First-principles data

We ran r2SCAN meta-GGA on cubic Fe7Ni (Im-3m, #229) and found that its mass density is 8.04 g/cc, its ΔE vs. competing phases is 2 meV atom⁻¹, its atomization energy per atom is 4.71 eV per atom and its density of states at the Fermi level is 0.30 per eV per atom.